Simulation summary

| Compound | Symmetry | Theory | Lowest zone-center optical phonon frequency (negative if imaginary) [1/cm] |
|---|---|---|---|
| Mg4SSeTe2 | Cm | SevenNet-0 (machine-learned potential) | 52.35 |